gaseous IrCp(CO)2, name: dicarbonyl(cyclopentadienyl)iridium; ωB97X-D3(BJ); zero-point vibrational energy: 2.792 eV